First-principles data

We ran transition-state theory on r2SCAN+rVV10 on the reaction [C2H3O2]* + Ru(C6H6)(chd) → [C2H3O2]Ru(C6H6)* + chd (Ru(C6H6)(chd) = (benzene)(1,3-cyclohexadiene)ruthenium) at a full inhibitor layer of acetic acid (bound by AcOH + OH* → C2H3O2* + H2O; 0.7 per nm²) on methylated a-SiO2 slab modeling SiOCH, bearing 2.8 Si-CH3 groups and 1.4 OH groups per nm² (1.45 nm² slab cell, gas phase at 10 Pa) (remark: not checked against measurements; from a constrained structure, not a true saddle; one patch of a glass that a learned potential made; the products lie above the transition state; the separated products may be too high; the slab may have a lower form; with estimated vibrations) and found that its lg(r_net / s⁻¹) per site, competing pathways excluded, T = 150 °C is -37.6, its lg(r_net / s⁻¹) per site, competing pathways excluded, T = 250 °C is -30.1 and its lg(r_net / s⁻¹) per site, competing pathways excluded, T = 350 °C is -25.0. When the reaction Ru(EtCp)(dmpd) → Ru(dmpd)* + EtCp* (Ru(EtCp)(dmpd) = (2,4-dimethylpentadienyl)(ethylcyclopentadienyl)ruthenium) at a full inhibitor layer of aniline (bound by aniline → C6H6N* + ½ H2; 4.5 per nm²) on TiN (100), bare (1.78 nm² slab cell, gas phase at 10 Pa) is calculated with transition-state theory on rev-vdW-DF2//r2SCAN+rVV10 (remark: not checked against measurements; a structure isn't fully relaxed; a surface atom is drawn up, over an unknown barrier; from a constrained structure, not a true saddle; its electronic state is in doubt; the final products' energy is unknown; with estimated vibrations), the lg(r_net / s⁻¹) per site, competing pathways excluded, T = 150 °C is -63.7, the lg(r_net / s⁻¹) per site, competing pathways excluded, T = 250 °C is -51.8 and the lg(r_net / s⁻¹) per site, competing pathways excluded, T = 350 °C is -43.6. When the reaction Hf(NMe2)4 → Hf(NMe2)3* + NMe2* (Hf(NMe2)4 = tetrakis(dimethylamido)hafnium) at a full inhibitor layer of ethanol (bound by EtOH + OH* → C2H5O* + H2O; 3.4 per nm²), less one molecule per cell, on amorphous MoO3 with 4.1 × 10¹⁴ OH/cm² (model of Mo native oxide) (1.46 nm² slab cell, gas phase at 10 Pa) is calculated with transition-state theory on HSE06-D3(BJ)//r2SCAN+rVV10 (remark: not checked against measurements; a structure isn't fully relaxed; from a constrained structure, not a true saddle; one patch of a glass that a learned potential made; other bonds change too; the product can fall back, so it assumes a further step that takes 1 s; with estimated vibrations), the lg(r_net / s⁻¹) per site, competing pathways excluded, T = 150 °C is -0.6, the lg(r_net / s⁻¹) per site, competing pathways excluded, T = 250 °C is -0.4 and the lg(r_net / s⁻¹) per site, competing pathways excluded, T = 350 °C is -0.3. When the reaction Ru(chd)(CO)3 → RuC9H8O3(NH2)* (in which the surface's Si-N bond parts, with what it took from the surface in brackets; Ru(chd)(CO)3 = tricarbonyl(1,3-cyclohexadiene)ruthenium) on amorphous Si3N4 with 4.3 NH2 and 4.3 NH per nm² (1.16 nm² cell, gas at 10 Pa) is calculated with transition-state theory on ωB97M-V//r2SCAN+rVV10 (remark: r2SCAN+rVV10 missed its lab check on sticking probabilities; its edge-sharing tetrahedra may be unusually reactive; one patch of a glass that a learned potential made; the product can fall back, so it assumes a further step that takes 1 s; the slab has a lower form; with estimated vibrations), the lg(r_net / s⁻¹) per site, competing pathways excluded, T = 150 °C is -15.4, the lg(r_net / s⁻¹) per site, competing pathways excluded, T = 250 °C is -13.1, the lg(r_net / s⁻¹) per site, competing pathways excluded, T = 350 °C is -11.8 and the lg(r_net / s⁻¹) per site, competing pathways excluded, T = 450 °C is -12.1.